Simulation summary

formula  symmetry  system  functional  remark  result  experimental value
W4Co4B2AsP  Pm  -  PBEsol  -  formation energy from the elements -0.37 eV atom⁻¹  -
Sb6Se2Te7  C2/m, no. 12  -  rev-vdW-DF2  -  formation energy from the elements -0.15 eV atom⁻¹  -
(11-20)-oriented RbLi2H3 surface  P-3m1, no. 164  slab thickness = 5.0 Å  PBE  doubtful: the cells may differ in a second way, such as a distortion that only some of them made, so their differences needn't come from the stated change  calculated minimum direct band gap 2.973 eV  -
(11-20)-oriented TlYS2 surface  R-3m, no. 166  slab thickness = 5.9 Å  PBEsol  -  EA 3.38 eV  -
(100)-oriented ordered GaP0.2As0.4Sb0.4 surface  Imm2, no. 44  slab thickness = 6.3 Å  PBE  -  average nearest-neighbor distance ⟨d_NN⟩ 2.484 Å; film thickness (nucleus to nucleus) 4.978 Å; minimum nearest-neighbour distance 2.358 Å  -
In3NPAs  P3m1  Si substituting for As, 1 in 9  r²SCAN+D3(BJ)-ATM  -  N(E) within ~0.4 eV of E_F 0.099 states/eV per atom  -
Fe3Al  Fm-3m  (110) surface, 8.1 Å film  r2SCAN  -  N(E) within ~0.2 eV of E_F 0.779 states/eV per atom; spin polarization ratio near the Fermi energy -53.87 %; maximum spin magnetic moment on a single atom 2.835 μB  -
Si2N2O  Cmc21  neutral O vacancy, 30-atom cell, from the pure elements  PBE  -  E_form 5.49 eV  -
alpha-quartz SiO2  P3121, no. 152  B incorporated on the Si sublattice (BSi), 16.7% B-doped  B3LYP  -  calculated largest spacing between adjacent energy levels near the Fermi level 6.216 eV; calculated highest occupied to lowest unoccupied eigenvalue gap 0.000 eV; net spin magnetic moment per cell 1 μB; maximum spin magnetic moment on a single atom 0.237 μB  undoped SiO2 (quartz, P3121): band gap = 9.0 eV (approximate)
(001)-oriented rocksalt SiC surface  -  slab thickness = 16.2 Å  PBE  -  vacuum work function 4.59 eV  SiC (phase not stated): work function = 4.4 eV
SnC  P63mc  N substituting for C (site 2 of 3), 1 in 24  HSE06  doubtful  calculated largest spacing between adjacent energy levels near the Fermi level 0.860 eV; net spin magnetic moment per cell 0.000 μB; maximum spin magnetic moment on a single atom 0.000 μB  -
(110)-oriented zincblende AlP surface  F-43m, no. 216  slab thickness = 11.6 Å  PBEsol  -  EA 4.59 eV  -
PbI2  Cmce, no. 64  atomically thin sheet, 1L  rev-vdW-DF2  -  electron band mass 0.26 m_0  -
(10-10)-oriented CsCdBr3 surface  P63/mmc, no. 194  slab thickness = 13.7 Å  PBE  -  EA 2.80 eV  -
VCoSi  F-43m, no. 216  -  PBE  -  calculated electronic band gap 0.57 eV  -
ordered Ta0.25Nb0.75C  P-6m2, no. 187  neutral Ta-on-Nb antisite defect (TaNb) (site 2 of 2), calculated in a cell of 32 atoms  PBE  -  N(E) within ~0.4 eV of E_F 0.403 states/eV per atom  -
Cs5RbAu2Ge8  Pm  -  MACE-MPA-0 (machine-learned potential)  -  transverse elastic wave velocity in the polycrystal 1.177 km/s; Debye temperature from elastic wave velocities 117.3 K  -
(11-20)-oriented KO3Br surface  R3m, no. 160  slab thickness = 8.9 Å  r2SCAN  -  EA 2.10 eV  -
ZnSiN2  R3m, no. 160  Ga incorporated on the Si sublattice (GaSi), 1 out of 7  PBEsol+D3(BJ)  doubtful  net spin magnetic moment per cell 0.054 μB; maximum spin magnetic moment on a single atom 0.011 μB  -
In5GaAs6  P-4m2, no. 115  -  r2SCAN  -  cell length a 4.288 Å; lattice parameter c 17.97 Å  -
Y2PtZn  P4/mmm, no. 123  neutral Zn-site vacancy (VZn), 32-atom supercell, referenced to the pure elements  r2SCAN  doubtful: it includes the strain energy of another functional's geometry  E_form 1.23 eV  -
ZrNBr  -  atomically thin sheet  PBE  -  EA 4.55 eV  -
GaBS2  P-6m2  C substituting for B, under -1.2% of biaxial strain in the (0001) plane (on the ordered crystal's own axes), 25% C  rev-vdW-DF2  -  cell length a 3.247 Å; lattice parameter c 14.70 Å; mean distance between the dopant and the closest atom 1.562 Å; lattice volume change on a per-atom basis -0.827 %  -
face-centered cubic Ir  -  Cu substitutional (CuIr), 1 out of 27  PBEsol  -  cell length a 3.827 Å; mean distance between the dopant and its 12 nearest neighbours 2.707 Å; lattice volume change on a per-atom basis -0.462 %  -